{"compound": "bare Cu(111) versus methylated amorphous SiO2 (a model of SiOCH), with 2.8 Si-CH3 and 1.4 OH per nm²", "system": "initial uptake of HfCl4 after the inhibitor acetylacetone (enol) (100 Pa; a layer with a one-molecule gap in each cell wherever it stays), precursor at 10 Pa", "method": "transition-state theory on optB88-vdW//r²SCAN+rVV10 (no better than guessing on published processes)", "remark": "r2SCAN+rVV10 missed its lab check on sticking probabilities; first steps on ideal surfaces, not a film's selectivity; one patch of a glass that a learned potential made; the limits are for a further step that takes 1 s or no time; the slab may have a lower form; this approach missed its lab check on selectivity; uptake on Cu(111) may be too high", "lower bound on the base-10 logarithm of the uptake rate on Cu(111) relative to SiOCH at 150 °C": -8.0, "lower bound on the base-10 logarithm of the uptake rate on Cu(111) relative to SiOCH at 250 °C": -9.0, "lower bound on the base-10 logarithm of the uptake rate on Cu(111) relative to SiOCH at 350 °C": -9.5, "upper estimate of log10 of the uptake rate on Cu(111) relative to SiOCH at 150 °C": 0.1, "upper estimate of log10 of the uptake rate on Cu(111) relative to SiOCH at 250 °C": 0.5, "upper estimate of log10 of the uptake rate on Cu(111) relative to SiOCH at 350 °C": 1.0}